DFT results

Formula	System	Functional	Remark	Shortest bond length In-O [Å]	Longest bond length In-O [Å]
clean amorphous InGaZnO<sub>4</sub> surface	surface In atom (bonded to 5 O; 3.6 Å below the adsorbate-free surface's top heavy atom) beside reacted (3-dimethylaminopropyl)dimethylindium (split into C6H15InN (on O) and CH3 (on In)), at a coverage of 0.86/nm²	r²SCAN+rVV10	one small patch, and a learned potential made the glass; other products may be lower	2.09	2.38